Calculated properties

We ran r2SCAN on Y2NpN4 (Pbam) and found that its mean atomic volume is 14.0 Å³/atom. When ZnLiRbO2 (I-4m2) is calculated with r2SCAN, the energy separation ΔE to the next valence band is 0.09 eV. When HfB12 (Fm-3m) is calculated with r2SCAN, the nearest-neighbour B–B distance is 1.67 Å and the closest Hf–B contact distance is 2.74 Å. When Pt2PdCaSi2 (P-3m1) is calculated with r2SCAN, the density of states at the Fermi level is 0.34 per eV per atom.